Simulation summary

According to r2SCAN, TiW$_{2}$Co (Imm2) (remark: without LO-TO splitting) has a highest phonon wavenumber at q = 0 (without LO–TO splitting) of 303 cm⁻¹.
At the PBEsol+DMFT level, MgNi$_{3}$S$_{4}$ (P$\bar{4}$3m) shows a maximum PM-phase persistent d-shell moment of 0.202 Bohr magnetons, a maximum short-time (τ = 0) d-shell moment of 1.108 Bohr magnetons and a mass enhancement m*/m of 1.503.
According to r2SCAN, SrCu2O3 (Pmmn) has an electronic density of states near the Fermi level (within about 0.4 eV) of 0.296 states/eV per atom.
At the PBEsol level, Ba$_{2}$InAlO$_{5}$ (Imma) shows a min. optical phonon freq. at Γ (imag. as negative) of 72.35 cm⁻¹.
According to HSE06, CsY$_{2}$TlSe$_{4}$ (P$\bar{6}$m2) (-1% strain applied along the [0001] axis) has a theoretical energy gap of 2.29 eV.
At the SCAN level, Os$_{2}$B$_{3}$ (P6$_{3}$/mmc) shows an electronic density of states near the Fermi level (within about 0.2 eV) of 0.147 states/eV per atom.
According to HSE06, Li$_{5}$Cl$_{4}$F (R$\bar{3}$m) has a min. optical phonon freq. at Γ (imag. as negative) of -148.2 cm⁻¹.
At the GAM level, LaLuO3 (R-3) shows a V/N of 16.3 Å³/atom.